DFT results

Crystal & Space group & System & Method & Result \\
\hline
BeNaAs & #194 & using the NaBeSb cell parameters & HSE06 & calculated smallest direct gap 1.800 eV \\
ZnO2 & Pa-3 & +1% biaxial strain in the (110) plane & r²SCAN & lowest optical phonon at the zone centre (negative if imaginary) 129.6 cm⁻¹; mean electronic relative permittivity 3.797; long-wavelength refractive index (mean over directions) 1.949 \\